r2SCAN run on Y2Ni2Ag3 intermetallic (Cmmm) finished: bare plasma frequency ωpl = 3.75 eV, rms Fermi velocity ⟨v_F²⟩^(1/2) = 4.53 ×10⁵ m/s, figure of merit ρ0λ = 17.1 ×10⁻¹⁶ Ω m², minimum unscreened plasma frequency = 3.57 eV, Drude plasma energy (maximum over directions) = 3.86 eV, resistivity–mean free path product along the best axis = 15.3 ×10⁻¹⁶ Ω m²
r2SCAN+rVV10 run on YZrSb (P4/nmm) finished: ε2^inter(3 eV) = 12, ε2^inter(5 eV) = 8.2
r2SCAN run on AgZn5Al2 intermetallic (Pbam) finished: maximum ρλ over the transport axes = 9.73 ×10⁻¹⁶ Ω m²
r2SCAN run on barium strontium rhenium nitride (BaSrReN3) (P6_3/mmc) finished: modulus of the strontium nuclear quadrupole coupling e²Qq/h = 72.8 MHz, highest Sr NQR frequency = 12.1 MHz, Vzz(Re) = 77.6 ×10²¹ V/m², EFG asymmetry parameter η at the Re site = 0.00, modulus of the rhenium nuclear quadrupole coupling e²Qq/h = 3638 MHz, highest Re NQR frequency = 1092 MHz
r2SCAN run on LaMg4Al2 intermetallic (Cmmm) finished: modulus of the aluminum nuclear quadrupole coupling e²Qq/h = 0.843 MHz, highest Al NQR frequency = 0.243 MHz
r2SCAN run on Ir4Zn2InSn (P4/mmm) finished: E_f = -0.2 eV per atom
r2SCAN run on VCo5 (Cmmm) finished: compression modulus = 187 GPa
r2SCAN run on radium zinc oxide (RaZn2O3) (I4/mmm) finished: valence-band separation Ev1 − Ev2 = 0.00 eV
r2SCAN run on beryllium rhenium oxide (BeRe2O8) (P-3m1) finished: r2SCAN Eg w/o SOC = 4.13 eV
r2SCAN run on Sr3RhAg (P21/c) finished: cell volume per atom = 33 A^3/atom
r2SCAN run on SrPbCdO2Br2 (Cm) finished: electron density-of-states effective mass = 2.0 mₑ, electron effective density of states (Nc) at 300 K = 7e+19 cm^-3, E_CB2 − E_CB1 = 0.63 eV, hole effective mass = 2.1 mₑ, effective hole mass for density of states calculations = 2.5 mₑ, effective density of states in the valence band at 300 K = 1e+20 cm^-3
r2SCAN+U+rVV10 run on nickel manganese oxide (NiMn2O6) (P-31m) finished: effective mass of conduction electrons within the a–b plane = 1.8 mₑ, electron effective mass along the c axis = 1.5 mₑ
r2SCAN run on Ba3Pt3Sn intermetallic (Cmcm) finished: E_f = -0.8 eV per atom
r2SCAN shifted to the HSE06 gap run on sodium lanthanum plutonium oxide (Na2LaPuO6) (P2_1/c) finished: zero-frequency electronic refractive index = 2.13, ε_inf = 4.53, refractive index n (λ = 589 nm) = 2.24, long-wavelength Δn = 0.013, optical birefringence at 589 nm = 0.017, Abbe number Vd = 12
r2SCAN run on Co2Ni9Zn (P4/mmm) finished: small-sphere absorption in water over the 400–700 nm range = 13 μm²/μm³, small-sphere absorption in water over the 700–1350 nm range = 3.3 μm²/μm³
r2SCAN run on rhodium platinum antimonide (RhPtSb4) (P2_1/c) finished: bare plasma frequency ωpl = 3.39 eV, rms Fermi velocity ⟨v_F²⟩^(1/2) = 4.38 ×10⁵ m/s, figure of merit ρ0λ = 20.7 ×10⁻¹⁶ Ω m², minimum unscreened plasma frequency = 3.15 eV, Drude plasma energy (maximum over directions) = 3.65 eV, resistivity–mean free path product along the best axis = 18.3 ×10⁻¹⁶ Ω m²
r2SCAN run on Hf3CTe (Cmcm) finished: bare plasma frequency ωpl = 2.62 eV, rms Fermi velocity ⟨v_F²⟩^(1/2) = 4.31 ×10⁵ m/s, figure of merit ρ0λ = 32.9 ×10⁻¹⁶ Ω m², minimum unscreened plasma frequency = 2.11 eV, Drude plasma energy (maximum over directions) = 3.02 eV, resistivity–mean free path product along the best axis = 24.6 ×10⁻¹⁶ Ω m²
r2SCAN+rVV10 run on KAmGeS4 (P2_1) finished: effective density of states in the valence band at 300 K = 3.8e+20 cm^-3, separation of the two highest valence bands in the VBM spin channel = 0.00 eV, energy separation between the spin-up and spin-down valence-band maxima = 0.58 eV
r2SCAN+rVV10 run on Ba2Pd2Al intermetallic (R-3m) finished: bare plasma frequency ωpl = 3.65 eV, rms Fermi velocity ⟨v_F²⟩^(1/2) = 5.54 ×10⁵ m/s, figure of merit ρ0λ = 22.3 ×10⁻¹⁶ Ω m², minimum unscreened plasma frequency = 1.86 eV, Drude plasma energy (maximum over directions) = 4.27 eV, resistivity–mean free path product along the best axis = 16.9 ×10⁻¹⁶ Ω m²
r2SCAN+rVV10 run on CsAmS2 (R-3m) finished: maximum ρλ over the transport axes = 506 ×10⁻¹⁶ Ω m², degree of spin polarization of the current = 100 %
r2SCAN run on ScHfZnAl intermetallic (F-43m) finished: calculated band gap = 0.0 eV
r2SCAN run on BaMnAl4 intermetallic (Pmma) finished: single-crystal elastic constant C11 = 121 GPa, single-crystal elastic constant C12 = 35.1 GPa, single-crystal elastic constant C13 = 18.5 GPa, single-crystal elastic constant C22 = 106 GPa, single-crystal elastic constant C23 = 22.2 GPa, single-crystal elastic constant C33 = 72.5 GPa
r2SCAN run on Ta2NbBe9 intermetallic (R-3m) finished: ε2^inter(0.5 eV) = 50, ε2^inter(0.75 eV) = 56, ε2^inter(1 eV) = 36, ε2^inter(1.25 eV) = 29, ε2^inter(1.5 eV) = 28, ε2^inter(2 eV) = 19
r2SCAN run on Mg2PdAgAu4 intermetallic (P4/mmm) finished: Vzz(Pd) = -6.24 ×10²¹ V/m², EFG asymmetry parameter η at the Pd site = 0.00, modulus of the palladium nuclear quadrupole coupling e²Qq/h = 99.6 MHz, highest Pd NQR frequency = 29.9 MHz, Vzz(Ag) = -5.62 ×10²¹ V/m², EFG asymmetry parameter η at the Ag site = 0.00